Calculated properties

| Crystal | Space group | Case | Functional | Remark | Result | experiment |
|---|---|---|---|---|---|---|
| MnCr2Se4 | C2/m | on the lattice of MnCr2S4 | PBEsol | - | mean nearest-neighbour (NN) spacing 2.388 Å; mean first-shell distance at the Se site 2.444 Å | - |
| ordered Na0.75Li0.25S | No. 187 | -3% strain along the [0001] axis, no transverse cell relaxation | PBEsol | - | energy difference ΔE with respect to the unstrained lattice 3.411 meV atom⁻¹; uniaxial stress (+ tensile, − compressive) -1.739 GPa | - |
| aluminium tantalate | No. 88 | - | PBE | - | D_calc 7.647 g/cm^3; mean nearest-neighbour (NN) spacing 1.836 Å; a 4.805 Å; lattice parameter c 10.23 Å; minimum Al–neighbor distance d_min 1.799 Å | AlTaO4 (alumotantite, Pbcn): density 7.47 g/cm³ |
| Pt6Ge2Si | No. 174 | -2.4% equibiaxial strain in (11-20) | r²SCAN | - | electronic DOS in a window of about ±0.2 eV centered on the Fermi energy 0.180 states/eV per atom; energy difference ΔE with respect to the unstrained lattice 3.624 meV atom⁻¹; ⟨σ_∥⟩ (tension positive) -1.674 GPa | - |
| SrGa2TiO6 | R32 | - | r²SCAN | doubtful | m_h* (harmonic average over directions) 1.973 m_e | - |
| BaCuZrO4 | No. 107 | at p = 4 GPa | MACE-MPA-0 (machine-learned potential) | - | volume 13.6 Å³/atom | - |
| CaF2-type cobalt disilicide | - | - | PBE | without LO-TO splitting | highest phonon wavenumber at q = 0 (without LO–TO splitting) 332 cm⁻¹ | - |
| ScBi2TiO6 | R3 | -1.5% biaxial strain in the (0001) plane | PET-MAD-S 1.6 (machine-learned potential) | - | volume 12.8 Å³/atom | - |